Simulation summary

When the (100) facet of Ca2Pt2In (space group C2/c) (thickness t = 4.8 Å) is calculated with r2SCAN, the surface energy is 1.01 J/m². We ran PET-MAD-S 1.6 (machine-learned potential) on the (11-20) facet of SrGeF6 (strontium hexafluorogermanate) (space group R-3m) (thickness t = 10.7 Å) and found that its surface energy is 0.29 J/m². When the (100) surface of Sc5Co2In4 (space group Pbam) (11.2 Å film) is calculated with r2SCAN+rVV10, the surface energy is 1.52 J/m². We ran r2SCAN on the (110) facet of TaNbMoCr (space group F-43m) (thickness t = 8.9 Å) and found that its surface energy is 2.80 J/m².